Crystal & Case & Theory & Remark & net Bader charge per unit area of the lower Mo [e/nm²] & Bader charge transfer per unit area, W$_5$Si$_3$ (positive when the W$_5$Si$_3$ donates electrons) [e/nm²] & net Bader charge of the upper Mo normalised to interface area [e/nm²] \\
\hline
bcc Mo(110) metal-to-metal contact with an interfacial layer of melt-quenched W$_5$Si$_3$, ca. 10 Å thick & energetically most favorable of 3 small supercell samples, bottom-to-top layer order, in-plane alignment with close-packed rows parallel & r²SCAN & a learned potential made the glass; the film is partly ordered & 1.3 & -2.7 & 1.3 \\